Simulation summary

| crystal | symmetry | functional | remark | result |
|---|---|---|---|---|
| La2FePt3Ge4 | P-4m2 | r²SCAN | - | ωp 2.18 eV; rms electron group velocity at EF 2.82 ×10⁵ m/s; resistivity–mean free path product (ρλ) 33.7 ×10⁻¹⁶ Ω m²; minimum plasma frequency 1.32 eV; plasma frequency along the direction where it is highest 2.50 eV; best-axis ρλ 26.2 ×10⁻¹⁶ Ω m² |
| MoPd4Cu | Pmmm | r²SCAN | - | formation energy from the elements -0.07 eV atom⁻¹ |
| Pd4Pt4Te | I4/mmm | r²SCAN | metallic, and in good metals electrons carry most of the heat | ratio of bulk modulus to shear modulus 4.30; longitudinal sound velocity 4.12 km s⁻¹; S-wave velocity VS 1.73 km s⁻¹; Debye-averaged speed of sound 1.96 km s⁻¹; Debye temperature (ΘD) 233 K; κ_min 0.67 W/m-K |
| SrP5 | Pnma | r²SCAN | - | resistivity–mean free path product along the worst axis 571 ×10⁻¹⁶ Ω m² |
| Ca6As2N | P21/c | HSE | - | calculated band gap 0.00 eV |
| Sc2ZnIn | Fm-3m | r²SCAN | - | elastic modulus c11 96.2 GPa; elastic modulus c12 67.6 GPa; elastic modulus c44 70.7 GPa |
| Y3Zn3In2 | Cmcm | r²SCAN | - | nearest-neighbour spacing d(Zn–Zn) 2.49 Å; nearest-neighbour bond length d(Zn–In) 2.68 Å; nearest-neighbour bond length d(Y–Zn) 3.07 Å |
| GaSnSe3 | Cmc21 | r²SCAN+rVV10 | - | mean net atomic charge of Ga from Bader analysis 1.06 e; mean net atomic charge of Sn from Bader analysis 1.13 e; mean net atomic charge of Se from Bader analysis -0.73 e |